Computed values

- V_O near the interface of orthorhombic HfO₂ with its (100) face on amorphous SiO₂, d = 2.1 Å from interface 2 into a-SiO₂, local coordination 2 × Si: HSE06 hybrid DFT (remark: one site in one model; not converged with the cell's size; this method missed its lab check) effective correlation energy U (charge +1) -1.87 eV
- hafnium zirconate (Pc, no. 7), La_Hf-C_O pair, polar orthorhombic phase, Hf and Zr in alternate (001) planes, charge 0, spin 1/2, on the O site with 2 Hf and 2 Zr at a mean 2.19 Å, about C1 symmetry, nucleus: O with 1 C at 1.40 Å, 1 Hf at 2.30 Å and 2 Zr at 2.30 Å, 1.4 Å from the atom with the most spin: r2SCAN on HSE06 geometries (remark: this charge is never the stable one) quadrupole coupling eQVzz/h of ¹⁷O -6.99 MHz, net spin on the atom (in its Voronoi cell) 0.130 electrons